| Crystal | Case | Functional | Remark | Result |
|---|---|---|---|---|
| a-In-Ga-O (cation ratio In:Ga = 3:1) | Ga atom (bonded to 4 O; 3.47 Å from the defect) at interstitial H (charge -1; as a hydroxyl; nearest metals In at 2.6 Å, In at 2.6 Å, In at 2.7 Å, Ga at 2.8 Å and Ga at 2.9 Å) | r²SCAN | such values missed their lab check; a learned potential made the glass; it may ionize in a larger cell; metals trap two of the electrons, and in HSE06 such forms are almost never as stable as charge +1 | nuclear quadrupole coupling constant C_Q of ⁷¹Ga 19.8 MHz; asymmetry η_Q of the quadrupole coupling tensor 0.12 |
| beta-Si3N4 | Zn(Si) center, defect charge -2, conc. 1E20 cm-3, temp. 300 K, relaxation-time approx., w/o free-carrier scattering | PBEsol (partly with r2SCAN force constants) + T-matrix and Boltzmann transport | the same calculation in r2SCAN missed its lab check on dopants that give free carriers; the defect's scattering is probably a little low; may not be converged in the phonon mesh; this method makes the pure crystal's conductivity far too high | frequency below which phonons carry 50% of the heat 2.6 THz; phonon mean free path at 50% cumulative thermal conductivity 280 nm |